Calculated properties

Task: estimate the DFT-r2SCAN result for FeZr₄N₂ (Cmcm, orthorhombic) (ferromagnetic (001) sheets with alternating magnetization).
Answer: electronic density of states near the Fermi level (within about 0.4 eV) 0.482 states/eV per atom

Task: estimate the r²SCAN+SOC result for Co3RuNi4Si4 (P-1) (-2% biaxial strain in the (100) plane).
Answer: electronic density of states near the Fermi level (within about 0.4 eV) 0.737 states/eV per atom

Q: What does DFT-HSE06 give for calcium thioaluminate (I422, tetragonal) (uniaxial [100] strain of +0.8%) (remark: doubtful)?
A: The hole effective mass (harmonic mean over directions) is 1.049 mₑ.

Task: estimate the WC result for Zn₃Li₄ (R3̄m, rhombohedral) (C2/m starting geometry).
Answer: frequency of the lowest Γ-point optical mode (negative values denote imaginary frequencies) 102.1 cm-1

Task: estimate the DFT-PBEsol result for Cd7SSe4Te2 (R-3m).
Answer: V/N 23.3 A^3/atom

Task: estimate the DFT-HSE06 result for IrBa₂C₆ (Fm3̄m, cubic).
Answer: calculated E_g 0.00 eV

Q: What does DFT-PBEsol give for Ru₂PuSi₂ (Fmmm, orthorhombic) (biaxial ε_∥ = +3.6%, (001) plane) (remark: not the ground state)?
A: The V/N is 16.9 A^3/atom.

Task: estimate the PET-OMat-S (machine-learned potential) result for NiPt₂PdGe₂ (P3m1, trigonal) (pressure: 4.5 GPa).
Answer: V/N 14.9 A^3/atom

Task: estimate the DFT-PBEsol result for VBaNaF₆ (P312, trigonal) (biaxial ε_∥ = +1%, (0001) plane).
Answer: maximum site-projected spin moment 1.798 μB, strain energy 0.715 meV/atom and mean biaxial stress (tension positive) 0.640 GPa

Q: What does DFT-r2SCAN give for Ni₂PdPtMn₂ (P4/mmm, tetragonal)?
A: The total magnetic moment per atom is 1.68 μB/atom.

Q: What does PET-OMat-S (machine-learned potential) give for TiCrAlC (P-3m1)?
A: The heat of formation is -0.46 eV per atom.

Q: What does DFT-HSE06 give for TaYN₂O (P4mm, tetragonal) (remark: doubtful)?
A: The hole effective mass (harmonic mean over directions) is 0.625 mₑ.

Task: estimate the DFT-HSE06 result for MgHg3Se2Te2 (Cmm2) (on the lattice of MgCd3Se2Te2).
Answer: calculated E_g 0.71 eV

Q: What does r²SCAN+rVV10 give for ordered Sc₀.₄In₀.₄Ga₀.₂N (R3̄m, rhombohedral) (remark: doubtful)?
A: The hole effective mass (harmonic mean over directions) is 0.667 mₑ.

Q: What does SCAN give for ordered In₀.₇₅Al₀.₂₅As (Cm, monoclinic)?
A: The calculated E_g is 0.43 eV.

Task: estimate the LDA+U result for UCa₂P₂O₁₀ (C2/m, monoclinic) (remark: doubtful).
Answer: electron band mass 8.95 mₑ